Calculated properties

We ran PET-OMat-S (machine-learned potential) on a neutral Ca-on-Sr antisite in SrCaPt [F-43m] (48-atom cell, from the pure elements) and found that its energy of formation is -0.16 eV. We ran r²SCAN on the (001) facet of Au2Ba8P [C2/m] (film thickness 14.8 Å) and found that its DOS within ~0.2 eV of EF is 1.126 states/eV per atom.